Simulation summary

Q: What does r²SCAN+rVV10 with HSE06 band edges give for the tetragonal WSi2(001)/β-TeO3(01-12) interface (remark: this method failed a lab check: a barrier's change between two metals on one substrate)?
A: The n-type SBH is 0.06 eV and the p-type SBH is 3.09 eV.

Q: What does r²SCAN+rVV10 with HSE06 band edges give for monoclinic NdSe2(100) grown on cubic PrN(100) (remark: 4f levels left out)?
A: The VBM of the film relative to the substrate is -0.23 eV and the CBM of the film relative to the substrate is -0.20 eV.

Q: What does r²SCAN+rVV10 give for hexagonal Ta3AlC2(0001) on orthorhombic RuGa2(001)?
A: The shortest nearest-neighbour distance across the interface is 2.57 Å and the dipole-induced potential shift at the interface is 0.75 eV.

Q: What does r²SCAN+rVV10 with HSE06 band edges give for t-HfO2(100) grown on cubic ZnS(100)?
A: The VBM of the film relative to the substrate is -2.04 eV and the CBM of the film relative to the substrate is 0.86 eV.